Calculated properties

r2SCAN meta-GGA predicts that HfMgN2 (space group I4_1/amd, No. 141) has a field gradient Vzz (Mg) of 1.48 ×10²¹ V/m², a field gradient's asymmetry (Mg) of 0.00, a quadrupole coupling size (Mg) of 7.12 MHz, a highest NQR line (Mg) of 2.14 MHz, a field gradient Vzz (Hf) of -6.47 ×10²¹ V/m² and a field gradient's asymmetry (Hf) of 0.00.